MgAg4Zn2Ga [P4/mmm] by HSE06 (remark: doubtful: it relaxed to a cell whose proportions differ from the given one's by over 8%; without LO-TO splitting) -> top optical phonon 239 cm⁻¹
ZrAu [Pmma] by r2SCAN -> electron-phonon coupling constant λ 0.826, electrons' mean free path at 300 K 2.596 nm
CsTlBr2 [R-3m] by r2SCAN (remark: without LO-TO splitting) -> top optical phonon 89 cm⁻¹
Rb3K3OS2 [Fmm2] by PBEsol -> mean electron mass 0.32 electron masses
Si5C [P3m1], at 6 GPa by GFN1-xTB (tight binding) -> calculated band gap 0.00 eV
Na2ScSbS4 [P2/m] by PBEsol -> energy of formation -1.24 eV per atom
SnSi2C3 [Imm2] by PET-OMAD-S (machine-learned potential) -> mean lattice thermal conductivity at 300 K 127.3 W/(m K), mean lattice thermal conductivity at 300 K with a single isotope of each element 150.4 W/(m K)
Li2NaInCl6 [R3], -0.8% biaxial strain in the (10-10) plane by r2SCAN (remark: without LO-TO splitting) -> top optical phonon 287 cm⁻¹
CdZn3Sn2O8 [R-3m] by r2SCAN -> volume 12.1 Å³ per atom
VNb2W3 [P4/mmm] by MACE-MPA-0 (machine-learned potential) -> volume 16.3 Å³ per atom
Ta3Pd [Pm-3n] by TM -> density of states within about 0.2 eV of the Fermi level 1.079 states/eV per atom
Si2S3O [C2] by HSE06+BSE -> binding energy of the lowest direct exciton 0.513 eV, refractive index at 589 nm with excitons 2.290
BaSr2Ca3 [P4/mmm] by PET-MAD-S 1.6 (machine-learned potential) -> lowest optical phonon at the zone centre (negative if imaginary) 50.12 cm⁻¹
MgSbSe2Br [C2/m] by PBEsol -> transverse speed of sound in a polycrystal 1.997 km/s, elastic Debye temperature 224.2 K
ordered Cs0.5Rb0.5S [Imm2] by GAM -> volume 41.4 Å³ per atom
La2MgZnN [P4/mmm] by r2SCAN -> density of states within about 0.4 eV of the Fermi level 0.621 states/eV per atom, highest zone-centre vibration of the computed cell 517.8 cm⁻¹
ordered In0.25Al0.75Sb [P-43m] by PBEsol on HSE06 bands + SOC -> electron mobility at 300 K (mean over directions) 1488 cm²/(V s), hole mobility at 300 K (mean over directions) 405.1 cm²/(V s)
CsScS2 [P6_3/mmc], -3% uniaxial strain along [1-100] by HSE06 -> lowest optical phonon at the zone centre (negative if imaginary) 47.29 cm⁻¹
Cs2YSbTe4 [P2/m] by PET-OMat-S (machine-learned potential) (remark: without LO-TO splitting) -> top optical phonon 159 cm⁻¹
MgHg2Zn3S6 [P3m1], at 1 GPa by r2SCAN+D4 -> volume 21.5 Å³ per atom
caesium silver bismuth chloride double perovskite [Fm-3m], -1.6% biaxial strain in the (001) plane by r2SCAN -> density 4.254 g/cm³, mean distance to the nearest neighbour 2.880 Å, shortest distance from Cs to its first shell of neighbours 3.763 Å, longest distance from Cs to its first shell of neighbours 3.820 Å, strain normal to the (001) plane 1.389 %
YScGa2 [Amm2] by r2SCAN (remark: without LO-TO splitting) -> top optical phonon 221 cm⁻¹
ordered AlAs0.625Sb0.375 [R3m] by optB88-vdW (remark: doubtful: it includes the strain energy of another functional's geometry) -> energy of formation -0.46 eV per atom
InScGaAl2N5 [Cm] by r2SCAN+D3(BJ) -> volume 12.2 Å³ per atom
antiperovskite Y3TlC by PBEsol (remark: without LO-TO splitting) -> top optical phonon 322 cm⁻¹
Sr4H5F3 [P-43m] by PBEsol -> bulk modulus 50 GPa
BaSrCl4 [R-3m] by r2SCAN+D3(BJ)-ATM -> energy of formation -2.96 eV per atom
Pt2CuLi [Pmmm] by HISS+SOC -> volume 13.5 Å³ per atom
Mg4Pt3AuGa2 [C2], +1% biaxial strain in the (001) plane by PET-OMAD-S (machine-learned potential) (remark: without LO-TO splitting) -> top optical phonon 283 cm⁻¹
SrAu2GeS2Se2 [C2], on the lattice of SrAg2GeS2Se2 by r2SCAN -> mean distance to the nearest neighbour 2.425 Å, mean distance from the Au site to its 5 nearest neighbours 2.710 Å
MnPtBr6 [R-3] by vdW-DF-cx -> largest spin moment on one atom 4.063 μB
Ge5C [P21], +1.5% uniaxial strain along [010] by HISS (remark: doubtful: it relaxed to a cell whose proportions differ from the given one's by over 8%) -> density of states within about 0.4 eV of the Fermi level 0.049 states/eV per atom, energy relative to the unstrained cell 1.118 meV/atom, uniaxial stress, positive in tension 1.458 GPa